Calculated properties

We ran ωB97M-V/SMD//B3LYP-D4 with 12 explicit outer waters on the aqueous equilibrium [SnCl(H2O)3]⁺ + Cl⁻ ⇌ [SnCl2(H2O)2] + H2O (remark: this method missed its lab check; the method's mean absolute error on like measurements is 1.8 log units) and found that its log10 of the association constant at 25 °C is -1.7 and its standard molar Gibbs energy of reaction at 25 °C is 10.0 kJ/mol.
When the aqueous equilibrium [Ru(H2O)6]³⁺ + C6H15NO3 ⇌ [Ru(C6H15NO3)(H2O)3]³⁺ + 3 H2O (ligand, in any protonation state: triethanolamine) is calculated with r²SCAN-D4/SMD//B3LYP-D4 with 12 explicit outer waters (remark: the same calculation in ωB97M-V/SMD missed its lab check; the method's mean absolute error on like measurements is 1.9 log units), the log10 of the association constant at 25 °C is 12.1.
When the aqueous equilibrium [PtCl2(H2O)2] + Cl⁻ ⇌ [PtCl3(H2O)]⁻ + H2O is calculated with ωB97M-V/C-PCM//B3LYP-D4 with no outer waters (remark: the same calculation in ωB97M-V/SMD missed its lab check), the log10 of the association constant at 25 °C is 9.7.
We ran r²SCAN-D4/SMD//B3LYP-D4 with no outer waters on the aqueous equilibrium [Ru(H2O)6]³⁺ + NH3 ⇌ [Ru(NH3)(H2O)5]³⁺ + H2O (remark: the same calculation in ωB97M-V/SMD missed its lab check; the method's mean absolute error on like measurements is 8.8 log units) and found that its log10 of the association constant at 25 °C is 12.8.
We ran PBE0-D3(BJ)/SMD//B3LYP-D4 with 12 explicit outer waters on the ligand exchange [Ni(H₂O)₆]²⁺ + C₄H₅NO₄²⁻ ⇄ [Ni(C₄H₅NO₄)(H₂O)₃]⁰ + 3 H₂O in aqueous medium (ligand, in any protonation state: L-aspartate) (remark: the same calculation in ωB97M-V/SMD missed its lab check; the method's mean absolute error on like measurements is 2.2 log units) and found that its log10 of the association constant at 25 °C is 15.2.
When the aqueous equilibrium [Mg(H2O)6]²⁺ + HO2⁻ ⇌ [Mg(HO2)(H2O)5]⁺ + H2O (ligand, in any protonation state: peroxide) is calculated with ωB97M-V/SMD//B3LYP-D4 with 12 explicit outer waters (remark: this method missed its lab check; the method's mean absolute error on like measurements is 1.8 log units), the log10 of the association constant at 25 °C is 3.3 and the standard molar Gibbs energy of reaction at 25 °C is -18.9 kJ/mol.
When the aqueous equilibrium [Ir(NH3)(H2O)5]³⁺ + NH3 ⇌ [Ir(NH3)2(H2O)4]³⁺ + H2O is calculated with ωB97M-V/SMD//B3LYP-D4 with no outer waters (remark: this method missed its lab check; the method's mean absolute error on like measurements is 8.1 log units), the log10 of the association constant at 25 °C is 14.7 and the standard molar Gibbs energy of reaction at 25 °C is -83.7 kJ/mol.
When [Ru(C₂H₄NO₂)(H₂O)₄]²⁺ + C₂H₄NO₂⁻ = [Ru(C₂H₄NO₂)₂(H₂O)₂]⁺ + 2 H₂O (aqueous) (ligand, in any protonation state: glycinate) is calculated with PBE0-D3(BJ)/SMD//B3LYP-D4 with no outer waters (remark: the same calculation in ωB97M-V/SMD missed its lab check; the method's mean absolute error on like measurements is 8.8 log units), the log10 of the association constant at 25 °C is 23.9.